Calculated properties

With GFN1-xTB (tight binding), we obtain for ordered Ge0.375Si0.625 (Pmm2, #25) (+1.5% biaxial strain in the (001) plane) (remark: without LO-TO splitting) a highest phonon wavenumber at q = 0 (without LO–TO splitting) of 421 1/cm.
Calculations on GdGa2AlO6 (R3) (-1.5% uniaxial strain along [0001]) with PBEsol yield a net spin moment of 0.70 Bohr magnetons per atom.